{"formula": "cubic boron arsenide", "case": "point defect Ge_B, optimal growth conditions for doping, Ge at -0.18 eV and B at -0.24 eV on a chemical-potential scale where the pure elements are 0", "xc": "r2SCAN with HSE06 band edges", "remark": "not checked against measurements", "formation energy with Fermi level at valence band top (charge +1) [eV]": 1.16, "formation energy with Fermi level in mid gap [eV]": 2.07}
{"formula": "amorphous multicomponent oxide with In, Ga and Zn cations in a mole ratio of 1:1:2", "case": "Ga atom (neighbours O at 1.81, 1.84 and 1.85 Å; H at 1.66 Å; nearest metal Zn at 2.98 Å; 1.66 Å from the defect) at an O vacancy holding one H (charge +1; as H on metal; the missing O was bonded to 1 Ga and 2 Zn; nearest metals Ga at 1.8 Å, Zn at 2.0 Å, Zn at 2.5 Å, Zn at 3.5 Å and Zn at 3.7 Å)", "xc": "DFT (r2SCAN)", "remark": "not checked against measurements; a learned potential made the glass; without the cell's charged background, about 0.2 eV higher per unit of positive charge; with the core hole its sign may differ", "initial-state Ga 1s binding-energy shift (relative to its element's mean in the defect-free film) [eV]": 0.60, "initial-state Ga 1s binding-energy shift (relative to the same atom without the defect) [eV]": 0.72}
{"formula": "the reaction 3 Mo(CO)6(g) + 4/3 SiH3Cl(g) → Mo3Si(s) + 1/3 SiCl4(g) + 18 CO(g) + 2 H2(g)", "xc": "CCSD(T) with measured sublimation enthalpies and rev-vdW-DF2's formation energy of the solid", "reaction enthalpy at 298 K [eV]": 6.14}
{"formula": "otherwise H-covered 4H-SiC(000-1)", "case": "reaction SiCl2(g) → SiCl2* (addition to dangling bonds; one Si atom bonds to the bare site) at a bare C atom, a neighbouring C bears H, 0.98 nm² cell", "xc": "ωB97M-V//r2SCAN+rVV10", "remark": "not checked against measurements", "reaction energy (from the separated reactants to the product) [eV]": -2.47}
{"formula": "gaseous Rh(EtCp)(CO)2", "xc": "ωB97X-D3(BJ)", "dipole moment [D]": 2.66}
{"formula": "2×1-reconstructed Ge(100) with both atoms of each dimer terminated by one H apiece", "case": "reaction Ge-H* + SiH2Cl2 → Ge-SiH2Cl* + HCl, 1.28 nm² supercell", "xc": "HSE06-D3(BJ)//r2SCAN+rVV10", "remark": "r2SCAN+rVV10 missed its lab check on barriers", "activation barrier (from the adsorbed state) [eV]": 1.69, "transition-state energy (relative to the separated reactants) [eV]": 1.25}
{"formula": "Nb2B3", "sg": "Cmcm", "xc": "r2SCAN+rVV10//rev-vdW-DF2", "remark": "not checked against measurements", "harmonic free energy of formation at 200 °C [eV/atom]": -0.827, "harmonic free energy of formation at 300 °C [eV/atom]": -0.824, "harmonic free energy of formation at 400 °C [eV/atom]": -0.821}
{"formula": "amorphous In-Ga-O with In:Ga = 2:1", "case": "In atom (bonded to 6 O; 3.86 Å from the defect) at interstitial H (charge -1; as H on metal; nearest metals In at 1.9 Å, In at 1.9 Å, In at 2.8 Å, In at 3.0 Å and In at 3.3 Å)", "xc": "DFT (r2SCAN)", "remark": "such values missed their lab check, which had only other elements; a learned potential made the glass; usually not the lowest form at this charge; includes a lasting rearrangement of the glass", "quadrupole coupling C_Q of ¹¹⁵In [MHz]": -180, "field-gradient asymmetry η": 0.82}
{"formula": "uncovered (111) face of aluminum", "case": "O atom (bonded to 3 Al of the surface; one of 2 alike) of reacted O2 (split into 2 × O (on Al)), adsorbed at a surface density of 0.91 × 10¹⁴ per cm²", "xc": "RPBE ΔSCF on r2SCAN+rVV10 geometries", "remark": "not checked against measurements; other products may be lower", "core-level O 1s binding-energy shift (relative to O bonded to 2 H in gaseous H2O, after adding the adsorbate-free surface's work function) [eV]": -5.01}
{"formula": "V_Al on the Al–Sc-terminated L1_2 Al3Sc(111) surface", "case": "ideal bulk-truncated surface", "xc": "DFT (r2SCAN)", "remark": "not checked against measurements", "Vineyard attempt frequency [THz]": 35, "magnitude of the saddle's imaginary frequency [THz]": 3.6}
{"formula": "hydroxylated m-ZrO2(-111) at a bridging OH coverage of 4.5 nm⁻²", "case": "surface Zr atom (bonded to 6 O, and to N of the adsorbate; 1.5 Å below the adsorbate-free surface's top heavy atom) beside the adsorbed product of the step O-Zr(C5H5)(NMe2)2* + H2O → O-Zr(C5H5)(NMe2)(OH)* + HNMe2 (earlier: ZrCp(NMe2)3 binds at O-H and loses NMe2 as HNMe2), adsorbed at a surface density of 0.75 × 10¹⁴ per cm²", "xc": "r2SCAN ΔSCF on r2SCAN+rVV10 geometries", "remark": "its lab check passed, but had no case like this; its calibration, in a metal, may not carry over; the product may have lower forms; less sure for a transition metal in a compound", "core-level Zr 3d5/2 binding energy (from the vacuum level of the adsorbate-free surface, calibrated to one measured line) [eV]": 186.05}
{"formula": "uncovered (111) face of copper", "case": "C atom (in C5MoO5; bonded to O and Mo, and to Cu of the surface; one of 2 alike) of the adsorbed product of the step Mo(CO)6 → Mo(CO)5* + CO*, adsorbed at a surface density of 1.14 × 10¹⁴ per cm²", "xc": "r2SCAN ΔSCF on r2SCAN+rVV10 geometries", "remark": "not checked against measurements; the product may have lower forms", "core-level C 1s binding-energy shift (relative to C bonded to O and Mo in gaseous hexacarbonylmolybdenum, after adding the adsorbate-free surface's work function) [eV]": -2.56, "initial-state part of the C 1s shift (relative to C bonded to O and Mo in gaseous hexacarbonylmolybdenum, after adding the adsorbate-free surface's work function) [eV]": -0.02, "final-state (screening) part of the C 1s shift (relative to C bonded to O and Mo in gaseous hexacarbonylmolybdenum, after adding the adsorbate-free surface's work function) [eV]": -2.54}